With DFT (PBE), we obtain for the (11-20) surface of Cd5S3Se2 (space group R3m) (6.4 Å film) an average nearest-neighbor distance ⟨d_NN⟩ of 2.549 Å, a film thickness (nucleus to nucleus) of 4.784 Å and a minimum nearest-neighbour distance of 2.487 Å.
With CHGNet 0.3.0 (machine-learned potential), we obtain for the (110) surface of L21 Co2SnTi (4.2 Å film) a specific surface energy of 0.68 J/m².
Calculations on the (100) surface of ordered Ga0.5Al0.5N (space group Pmn2_1) (6.3 Å film) with DFT (PBE) yield a specific surface energy of 1.88 J/m².
Calculations on a nanosheet of HSi3 (space group P-3m1) (1 layer) with DFT-LDA yield an effective mass of electrons of 0.21 m0.
With DFT (PBEsol), we obtain for the neutral V_Ni defect in ordered NiAs0.5Sb0.5 (space group P-6m2) (32-atom cell, from the pure elements) (remark: doubtful: it includes the strain energy of another functional's geometry) an energy of formation of 0.67 eV.
Calculations on the (100) surface of HfNiSi2 (space group Pmn21) (3.8 Å film) with DFT (PBEsol) yield an E_vac − E_F of 4.47 eV.
With HSE06 hybrid DFT, we obtain for the (010) surface of GeSc2SeTe3 (space group Imm2) (8.8 Å film) a computed minimum vertical band gap of 1.301 eV.
With PW91, we obtain for a (110) film of TaC (about 8 Å thick) an E_vac − E_F of 4.21 eV.
With SCAN, we obtain for a nanosheet of ordered Sn0.5Ge0.5SSe (space group Pm) (2 layers) (remark: doubtful) an ionization potential (IP) of 6.48 eV.
Calculations on a nanosheet of Ga2InSSe2 (space group Cm) (1 layer) with DFT (PBE) (remark: doubtful) yield an ionization potential (IP) of 5.68 eV.
Calculations on a sheet of Ta3Te4S2 with DFT (PBEsol) (remark: doubtful: the cell and its end members may not have kept one structure) yield an E_mix (reference: TaS2 and TaTe2 sheets of the same type) of 8.373 meV per atom.
Calculations on the (11-20) surface of YNaOS (space group P3m1) (8.5 Å film) with DFT-LDA (remark: doubtful: it includes the strain energy of another functional's geometry) yield a specific surface energy of 0.48 J/m².
Calculations on a nanosheet of 1T-tantalum disulfide (4 layers) with r2SCAN+D3(BJ) yield a cleaving energy of 0.49 J/m².
With SevenNet-0 (machine-learned potential), we obtain for Ge substituting for Al in ScGa2AlO6 (space group R3) (1 in 4) a ΔE_sub of 4.17 eV.
Calculations on GaO3Sc (space group C2/m) with DFT (PBE) yield an effective mass of electrons of 0.43 m0.
With DFT (PBEsol), we obtain for the neutral Ta_Hf defect in C3HfNbTa (space group P3m1) (24-atom cell) a N(E) within ~0.4 eV of E_F of 0.311 states/eV per atom.
With r2SCAN meta-GGA, we obtain for FeSTe (space group Pmn2_1) (remark: without LO-TO splitting) an ω_max(Γ) of 350 cm-1.
Calculations on the (110) surface of GeSe2 (space group I-42d) (6.4 Å film) with DFT-LDA yield a computed electronic band gap of 1.42 eV. Experiment gives bulk GeSe2 (amorphous) an optical gap of 2.18 eV (298 K, Tauc gap).
Calculations on the (100) surface of In3P2Sb (space group I-4m2) (4.3 Å film) with DFT (PBEsol) yield an average nearest-neighbor distance ⟨d_NN⟩ of 2.536 Å, a film thickness (nucleus to nucleus) of 4.756 Å and a minimum nearest-neighbour distance of 2.474 Å.
Calculations on chalcopyrite cadmium germanium phosphide (space group I-42d) with DFT (PBEsol) yield a cell parameter a of 5.713 Å, a c of 10.87 Å, a volumetric mass density of 4.626 g/cm^3, an average nearest-neighbor distance ⟨d_NN⟩ of 2.390 Å and a minimum nearest-neighbour distance of 2.342 Å. Experiment gives it a = 5.74 Å and a density of 4.48 g/cm³ (chalcopyrite).
With MACE-MPA-0 (machine-learned potential), we obtain for the Cl_O defect (next to 2 Cd and 4 Mg) in ordered Mg0.5Cd0.25Zn0.25O (space group P4/mmm) (1 in 16) a ΔE_sub of 3.60 eV.
Calculations on the (10-10) surface of ZrTi2N3 (space group P-3m1) (10.6 Å film) with PW91 yield a N(E) within ~0.2 eV of E_F of 0.467 states/eV per atom.
With DFT (PBE), we obtain for the (11-20) surface of MgCdZn2O4 (space group P3m1) (6.7 Å film) an average nearest-neighbor distance ⟨d_NN⟩ of 1.955 Å, a film thickness (nucleus to nucleus) of 5.604 Å and a minimum nearest-neighbour distance of 1.869 Å.
With rev-vdW-DF2, we obtain for a nanosheet of lead selenide (space group Cmcm) (1 layer) a cleaving energy of 0.43 J/m².